Simulation summary

DFT (r2SCAN) gives HfTiSi2 (P21/m) (+2.4% (001) biaxial strain) (remark: doubtful) an energy relative to the unstrained structure of 16.00 meV per atom.
DFT (LDA) gives In5AlN6 (Cm) (uniaxial strain ε = +2.25% along [100]) an energy relative to the unstrained structure of 3.634 meV per atom and an applied uniaxial stress (σ > 0 for tension) of 3.632 GPa.
SevenNet-0 (machine-learned potential) predicts that KCrAs2O7 (C2) (-3% (001) biaxial strain) (remark: doubtful: the cells may differ in a second way, such as a distortion that only some of them made, so their differences needn't come from the stated change) has an energy relative to the unstrained structure of 6.880 meV per atom and an avg. in-plane stress (+ = tension) of -1.121 GPa.
DFT-PBEsol predicts that BaSrTi2O6 (R3m) (-2% (0001) biaxial strain) has an energy relative to the unstrained structure of 11.80 meV per atom and an avg. in-plane stress (+ = tension) of -7.732 GPa.
Tersoff (force field) predicts that wurtzite BeO (uniaxial strain ε = +1% along [11-20]) has an energy relative to the unstrained structure of 1.010 meV per atom and an applied uniaxial stress (σ > 0 for tension) of 4.367 GPa.
Tersoff (force field) predicts that SiO2 (P6222) (uniaxial ε_[0001] = +3%, ε⊥ = 0) has an energy relative to the unstrained structure of 6.435 meV per atom and an applied uniaxial stress (σ > 0 for tension) of 4.783 GPa.
GFN1-xTB (tight binding) predicts that InAlPAs (P3m1) (-2.4% biaxial strain in the (0001) plane) has an energy relative to the unstrained structure of 10.75 meV per atom and an avg. in-plane stress (+ = tension) of -3.158 GPa.
MACE-MPA-0 (machine-learned potential) predicts that TiSiN2O (Cc) (+2.4% (010) biaxial strain) has an energy relative to the unstrained structure of -5.093 meV per atom and an avg. in-plane stress (+ = tension) of 3.938 GPa.
Stillinger-Weber (force field) predicts that Cd2HgZn2S5 (Cm) (uniaxial strain ε = +1% along [010]) has an energy relative to the unstrained structure of 0.702 meV per atom and an applied uniaxial stress (σ > 0 for tension) of 1.039 GPa.
SevenNet-0 (machine-learned potential) predicts that NbSi4C5 (I-4m2) (uniaxial strain ε = +0.5% along [001]) has an energy relative to the unstrained structure of 0.149 meV per atom and an applied uniaxial stress (σ > 0 for tension) of 0.847 GPa.
MACE-MPA-0 (machine-learned potential) gives InAlN2 (Cm) (+1.6% biaxial strain in the (001) plane, other dimensions held) an energy relative to the unstrained structure of 6.468 meV per atom and an avg. in-plane stress (+ = tension) of 4.771 GPa.
MACE-MPA-0 (machine-learned potential) predicts that rock-salt CsBr (Fm-3m) (-3% (001) biaxial strain) has an energy relative to the unstrained structure of 8.276 meV per atom and an avg. in-plane stress (+ = tension) of -1.001 GPa.
PET-MAD-S 1.6 (machine-learned potential) gives MgZnO2 (P-3m1) (uniaxial strain ε = -2.4% along [11-20]) an energy relative to the unstrained structure of 4.723 meV per atom and an applied uniaxial stress (σ > 0 for tension) of -6.802 GPa.
PET-MAD-S 1.6 (machine-learned potential) predicts that GaAlN2 (P3m1) (-1.6% (10-10) biaxial strain) has an energy relative to the unstrained structure of 7.027 meV per atom and an avg. in-plane stress (+ = tension) of -6.612 GPa.
GFN1-xTB (tight binding) gives Ga7AlP8 (P3m1) (-1% (0001) biaxial strain) an energy relative to the unstrained structure of 2.259 meV per atom and an avg. in-plane stress (+ = tension) of -1.643 GPa.
DFT-PBE predicts that CsRbGe2Cl6 (Pm) (+1.6% uniaxial strain along [100]) has an energy relative to the unstrained structure of 0.197 meV per atom and an applied uniaxial stress (σ > 0 for tension) of 0.148 GPa.